Computed values

DFT-HSE06 run on LiAgAl2Se4 (space group I-4, no. 82) finished: calculated band gap = 3.1 eV